compound & space group & system & method & magnetization M [μB/atom] & experimental value \\
\hline
EuO & Fm-3m & -0.5% uniaxial strain along [111] & DFT (PBE) & 3.47 & unstrained EuO (NaCl type, Fm-3m): saturation moment per atom 3.4 μB (0 K) \\
MnNiBi₂ & P3̄m1 & - & r2SCAN meta-GGA & 1.11 & - \\